First-principles data

| Compound | Symmetry | System | Theory | Remark | Result |
|---|---|---|---|---|---|
| TiMnFePt | F-43m | neutral Fe vacancy, 32-atom cell, from the pure elements | GGA-PBEsol | - | E_f 1.0 eV |
| K2NiF4-type dibarium stannate | - | tin-site rhenium, 1 of 5 replaced | v2-sregTM | doubtful: differences from other cells or methods may come from unequal k-meshes, smearings or other settings | largest atomic spin magnetic moment 2.238 Bohr magnetons |